Computed values

r2SCAN run on tetragonal Cd-Sn-Bi compound CdSnBi2 [P4/mmm] finished: volume = 28.7 Å³/atom
rev-vdW-DF2 run on cubic Au-Co-Sn compound Au2CoSn [F-43m] (remark: doubtful: it includes the strain energy of another functional's geometry) finished: energy of formation = 0.16 eV/atom
PET-OMat-S (machine-learned potential) run on rhombohedral Ru-Co-Ni-In compound RuCo4NiIn2 [R-3m] finished: bulk modulus = 164 GPa
WC run on GaAl3As4 [R3m], -2% biaxial strain in the (0001) plane finished: calculated band gap = 1.21 eV; vs expt.: unstrained Ga0.25Al0.75As (alloy, F-43m): band gap 2.0 eV (300 K, indirect, Schottky barrier photoresponse)
MS0 run on Mn2Zr2CSn2 [I4/mmm] (remark: doubtful: it includes the strain energy of another functional's geometry) finished: energy of formation = -0.44 eV/atom
r2SCAN run on orthorhombic Ag2 Ge1 S1 Se2 [Cmc21], (001)-plane biaxial strain: +1.2% finished: calculated smallest direct gap = 0.734 eV
PBEsol run on D1a WNi4 finished: lattice constant a = 5.667 Å, lattice constant c = 3.510 Å, density = 12.33 g/cm³, mean distance to the nearest neighbour = 2.504 Å; vs expt.: a = 5.73, c = 3.553 Å (tetragonal b.c., ordered, X-ray diffraction)
WC run on Pb5C3Ge2 [P3m1] finished: density of states within about 0.2 eV of the Fermi level = 0.287 states/eV per atom
r2SCAN run on MgSiO3 post-perovskite [Cmcm], (001)-plane biaxial strain: -3%, cell clamped out of plane finished: median energy of the optical transitions = 15.23 eV, energy relative to the unstrained cell = 29.92 meV/atom, mean in-plane stress, positive in tension = -20.49 GPa
PBEsol run on tetragonal Hf-Pt-Pd compound Hf4PtPd [P4/mmm], (001)-plane biaxial strain: +0.75% finished: volume = 18.8 Å³/atom
SevenNet-l3i5 (machine-learned potential) run on NiPtTe10 [C2/m] finished: volume = 29.8 Å³/atom
TPSS run on cubic Pt-Ag compound PtAg3 [Pm-3m], under 4 GPa pressure (remark: doubtful: the k-mesh, or the interpolation on it, may be too coarse) finished: density of states within about 0.2 eV of the Fermi level = 0.291 states/eV per atom, mean Fermi velocity = 8.375 10⁵ m/s